trigonal GaInCu2O4 [P-3m1], uniaxial ε_[1-100] = +2.4%, ε_⊥ = 0 by DFT-HSE06 => calculated band gap 1.8 eV
cubic SrTiO3 [Pm-3m] by DFT-PBEsol => calculated band gap 1.9 eV; vs expt.: band gap = 3.2 eV (cubic perovskite)
monoclinic Mo3W [P2/m] by BLYP => calculated band gap 0.0 eV
manganese(II) chloride (MnCl2), atomically thin sheet by DFT-PBEsol (remark: not the ground state) => calculated band gap 1.5 eV
SrHfO3 [Pm-3m], at 20 GPa by GW (G0W0@PBE) => calculated band gap 5.8 eV; vs expt.: SrHfO3 (cubic perovskite, Pm-3m) at ambient pressure: band gap = 6.1 eV
rhombohedral CoPdOS [R3m] by LAK => calculated band gap 0.0 eV
Cu3Al3N2F6 [P-4m2], at 8 GPa by DFT (LDA) (remark: doubtful: the gap is so narrow that the bands may be crossed or inverted) => calculated band gap 0.1 eV
monoclinic GaAgSeTe [Cc], under biaxial strain of +2.4% in the (001) plane by DFT-PBE => calculated band gap 0.3 eV